LDA run on CuIn (P6/mmm) finished: density of states N(E) averaged over approximately E_F ± 0.2 eV = 0.340 states/eV per atom
r2SCAN run on CsRb2Au3Sb2 (R-3m), on the lattice of CsRb2Au3As2 finished: frequency of the lowest Γ-point optical mode (negative values denote imaginary frequencies) = 30.68 1/cm, average electronic part of the relative permittivity = 8.318, static refractive index n(0) averaged over directions = 2.884
PBEsol run on cubic MgHfPd2 (Fm-3m), +3% isotropic strain within the (111) plane (remark: without LO-TO splitting) finished: highest Γ-point phonon frequency = 282 1/cm
HSE06 run on orthorhombic Sc5Cr (Cmmm) (remark: not the ground state) finished: density of states N(E) averaged over approximately E_F ± 0.2 eV = 0.679 states/eV per atom, spin polarization around the Fermi energy = 9.49 %, largest local spin magnetic moment μ_spin = 3.927 Bohr magnetons
r²SCAN+rVV10 run on ReIr3 (P63/mmc) (remark: doubtful) finished: density of states N(E) averaged over approximately E_F ± 0.2 eV = 0.768 states/eV per atom
HSE06 run on monoclinic Ga2AlB3N2P4 (Cm), (001) in-plane biaxial strain of +1.5%, no out-of-plane cell relaxation finished: frequency of the lowest Γ-point optical mode (negative values denote imaginary frequencies) = 105.0 1/cm
PET-OMat-S (machine-learned potential) run on tetragonal Ti3ZnCo2 (P4/mmm) finished: E_f = -0.3 eV atom⁻¹
HISS run on monoclinic NaBaAgSnTe2S2 (C2) finished: calculated band gap = 2.5 eV
PET-OMAD-S (machine-learned potential) run on rhombohedral Al7P4As3 (R3m) (remark: without LO-TO splitting) finished: highest Γ-point phonon frequency = 453 1/cm
vdW-DF-cx run on InAl5P3Sb3 (P3m1) finished: V/N = 26 A^3/atom
DD-RSH-CAM run on Te4Sb3AsCl4 (Cm), -3% biaxial strain in the (001) plane, other dimensions held finished: calculated min. direct gap = 1.181 eV
LDA run on orthorhombic Be2PdO4 (Cmmm) finished: frequency of the lowest Γ-point optical mode (negative values denote imaginary frequencies) = -373.3 1/cm, average electronic part of the relative permittivity = 5.800, static refractive index n(0) averaged over directions = 2.408
PBEsol run on Na3AgF3Br (Pm-3m) finished: frequency of the lowest Γ-point optical mode (negative values denote imaginary frequencies) = -84.67 1/cm, average electronic part of the relative permittivity = 2.707, static refractive index n(0) averaged over directions = 1.645, refractive index difference n_e − n_o = 0.000
LDA run on trigonal MgSc2GeO6 (P-3m1), -1.6% isotropic strain within the (0001) plane finished: V/N = 11 A^3/atom
HSE06 run on tetragonal Zr3Sc3Ru2Rh4 (I4/mmm) finished: V/N = 17 A^3/atom
HSE06 run on cubic MgScCu4 (F-43m), -2% [111] uniaxial strain finished: V/N = 15 A^3/atom
HSE06 run on Ca2YAuO6 (Fm-3m) (remark: doubtful) finished: direction-averaged hole mass m_h (harmonic mean) = 2.245 mₑ
DD-RSH-CAM run on TiNBr (R-3m) finished: calculated band gap = 1.8 eV
PBEsol run on CsLuSSe (R3m) finished: polycrystalline shear modulus in the Voigt-Reuss-Hill approximation = 25.45 GPa, Young's modulus (Voigt–Reuss–Hill average) = 63.85 GPa, C11 = 75.79 GPa, C12 = 26.00 GPa, C13 = 23.62 GPa
r2SCAN run on SrAg2PbCl6 (R-3), at 4.5 GPa finished: V/N = 25 A^3/atom
PET-MAD-S 1.6 (machine-learned potential) run on B2AsSb (R3m), +3% uniaxial strain along [1-100] finished: V/N = 16 A^3/atom
PBEsol run on tetragonal Ba2SeH2 (I4/mmm), +1% isotropic strain within the (100) plane finished: frequency of the lowest Γ-point optical mode (negative values denote imaginary frequencies) = 71.11 1/cm
LDA run on rhombohedral SrSiF (R-3m) finished: V/N = 19 A^3/atom
GLLB-SC run on trigonal BaCa2As2 (P-3m1) finished: calculated band gap = 3.0 eV
LDA run on orthorhombic Rb2AuBr3Cl (Amm2) (remark: doubtful: it includes the strain energy of another functional's geometry) finished: E_f = -1.3 eV atom⁻¹
rVV10 run on SrMnSn (P4/nmm) finished: magnetization M = 0.0 μB per atom
r2SCAN run on tetragonal Fe4TiSi3 (P4/mmm) finished: lattice parameter a = 3.924 Å, lattice parameter c = 5.552 Å, D_calc = 6.904 g cm⁻³, mean nearest-neighbour (NN) spacing = 2.389 Å
LDA run on cubic MgTiCu4 (F-43m) finished: E_f = -0.1 eV atom⁻¹
HLE16 run on orthorhombic Al5Bi3Se3 (Pmm2) finished: electron effective mass m* = 0.09 mₑ
LDA run on trigonal Ba2SrS3 (P-3m1) finished: C13 = 39.65 GPa, C33 = 81.69 GPa, C44 = 41.48 GPa, Poisson's ratio from the Hill-averaged bulk and shear moduli = 0.264, isotropic aggregate V_P = 4.616 km/s, transverse wave speed c_T in a polycrystalline solid = 2.616 km/s
HSE06 run on rhombohedral Ba2Rh2Al (R-3m) finished: E_f = -0.6 eV atom⁻¹
r2SCAN run on AgNi2AlO4 (I-42m), +2.4% biaxial strain in the (110) plane, other dimensions held finished: mean nearest-neighbour (NN) spacing = 1.896 Å, shortest Ag–neighbor distance in the first coordination shell = 2.351 Å, longest Ag–X distance (X = first-shell neighbor) = 2.370 Å